Within DFT-r2SCAN, the (110) surface of LuNi4Cd (F-43m) (ending in half a plane of Ni over LuNi2Cd) is found to have an outer atoms move out from slab middle (Ni) of -0.22 Å.
The (1 0 0) face of Ba2Cu2ThS5 (C2/m, #12) (outermost layer Ba, subsurface S) was studied in DFT-r2SCAN, where its filled surface states above valence top equals 0.16 eV and its tensile surface stress averaged over directions equals 0.0 N/m.
Within r²SCAN+U, a neutral La vacancy defect in infinite-layer LaNiO2 (La-rich chemical potentials) is found to have a unrelaxed formation energy of 7.36 eV and a change of net moment of 0.0 μB.
C replacing O in AgAuO2 (P21/c, #14) (chemical potentials set by the host's decomposition products) was studied in r²SCAN with HSE06 band edges (remark: further charges may be stable), where its formation energy with Fermi level in mid gap equals 7.32 eV.
The (0 1 1) face of β-Ba2TiO4 (outermost layer O, subsurface O and Ba) was studied in DFT-r2SCAN, where its surface energy equals 0.7 J/m2.
Within r²SCAN with HSE06 band edges, interstitial Mg in geikielite (MgTiO3) (R-3) (remark: further charges may be stable) is found to have a zero phonon line (hole capture at charge 0) of 4.23 eV, a relaxation energy (hole capture at charge 0) of 0.50 eV, a mean phonon energy (hole capture at charge 0) of 72 meV, a lower bound on the Huang Rhys factor (hole capture at charge 0) of 6.9, a classical barrier to nonradiative capture (hole capture at charge 0) of 6.97 eV and an emission peak if radiative (hole capture at charge 0) of 3.73 eV.
F replacing O in LaSb5O12 (R-3m, #166) (18h site at (0.12, 0.88, 0.13)) was studied in r²SCAN with HSE06 band edges, where its transition level above valence band (+1/-1) equals 3.55 eV and its transition level below conduction band (+1/-1) equals 1.15 eV.
Within r²SCAN+rVV10 with HSE06 band edges, Mn replacing Mo in MoSeS (P-6m2, #187) (Wyckoff position 1d (1/3, 2/3, 0.5), most favorable growth conditions for the defect) is found to have a formation energy with Fermi level in mid gap of 1.36 eV.
S on the Cd site in CdZn2S3 (Cc, #9) was studied in r²SCAN with HSE06 band edges, where its unpaired electrons (charge +2) equals 0.00, its unpaired electrons (charge +1) equals 1, its unpaired electrons (charge 0) equals 0.00, its unpaired electrons (charge -1) equals 1 and its unpaired electrons (charge -2) equals 0.00.
The (10-1) surface of Hf5TiN6 (C2/m) (ending in Hf5TiN6 over Hf5TiN6) was studied in DFT-r2SCAN, where its tensile surface stress averaged over directions equals 4.6 N/m.
The (0 1 0) face of BaCrF5 (P212121, #19) (outermost layer F, subsurface 2 F, from the bulk band edges) was studied in r²SCAN+U, where its electron affinity equals 2.9 eV.
Y on Ce's site in CeHf3O8 (P-1) was studied in r²SCAN with HSE06 band edges, where its emission width at 300 K (electron capture at charge 0) equals 0.58 eV.
A native O interstitial in β-AgVO3 (Cm, #8) (chemical potentials set by the host's decomposition products) was studied in r²SCAN with HSE06 band edges, where its formation energy with Fermi level in mid gap equals 1.92 eV.
Within r²SCAN+rVV10 with HSE06 band edges, Se on the Cd site in CdSe (P63mc, #186) (Wyck. 2a, frac. coords. 0 0 0) (remark: further charges may be stable) is found to have a transition level above valence band (+2/+1) of 0.16 eV, a transition level below conduction band (+2/+1) of 1.40 eV, a transition level above valence band (+1/0) of 0.50 eV, a transition level below conduction band (+1/0) of 1.06 eV, a transition level above valence band (0/-2) of 1.53 eV and a transition level below conduction band (0/-2) of 0.02 eV.
Er on Sn's site in 2H-SnS2 (P-3m1) (in the growth that favours it most) was studied in r²SCAN+rVV10 with HSE06 band edges, where its formation energy with Fermi level at valence band top (charge +1) equals 1.04 eV, its formation energy with Fermi level at valence band top (charge 0) equals 1.88 eV and its formation energy with Fermi level at valence band top (charge -1) equals 2.43 eV.
Within DFT-r2SCAN, the (0 1 0) face of BaBi2O6 (Fddd, #70) (outermost layer BaBi2O6, subsurface BaBi2O6) is found to have a surface energy of 0.8 J/m2.
Within r²SCAN+rVV10, CH5NTeZn (Pbca, #61) is found to have a layer thickness between outermost nuclei of 9.02 Å, a layer spacing in the crystal of 8.79 Å and a shortest contact between layers of 2.27 Å.
Within DFT-r2SCAN, the (001) surface of Hf2Cr2C3 (C2/m) (ending in Cr over C) is found to have a work function of 3.9 eV.
Within r²SCAN with HSE06 band edges, In vacancy in ScInO3 (R-3) (remark: further charges may be stable) is found to have an emission width at 300 K (electron capture at charge -2) of 0.70 eV.
Within r²SCAN+rVV10 with HSE06 band edges, Ni replacing Ge in K2GeAs2 (Ibam, #72) (in the growth limit that most favours this defect) is found to have a formation energy with Fermi level at valence band top (charge +2) of 1.82 eV, a formation energy with Fermi level at valence band top (charge +1) of 1.16 eV, a formation energy with Fermi level at valence band top (charge 0) of 1.21 eV, a formation energy with Fermi level at valence band top (charge -1) of 2.18 eV and a formation energy with Fermi level at valence band top (charge -2) of 3.64 eV.
Within DFT-r2SCAN, Ge replacing Si neighboring Sc replacing Si in 4H-SiC is found to have a lowest energy found relative to the nearest pair (charge -1, 4.36 Å apart) of -0.08 eV.
Zr replacing Hf neighboring Zr replacing Hf in ferroelectric orthorhombic HfO2 was studied in DFT-HSE06, where its net spin moment (charge 0) equals 0 μB and its net spin moment (charge -1) equals 1 μB.
The (001) surface of Rb2WCl6 (C2/m) (ending in RbCl3 over W, from the bulk band edges) was studied in DFT-HSE06, where its ionization energy equals 5.7 eV.
A Rb vacancy defect in Rb6InP3S14 (C2/c, #15) (8f site at (0.09, 0.12, 0.09), most favorable growth conditions for the defect) was studied in r²SCAN+rVV10 with HSE06 band edges (remark: further charges may be stable), where its formation energy with Fermi level at valence band top (charge 0) equals 0.68 eV and its formation energy with Fermi level at valence band top (charge -1) equals 1.58 eV.